Computed values

With r2SCAN, we obtain for Mg2AuBi in #123 a reflectance at a wavelength of 450 nm of 64 %, a reflectance at a wavelength of 550 nm of 79 %, a reflectance at a wavelength of 633 nm of 84 % and a reflectance at a wavelength of 650 nm of 85 %.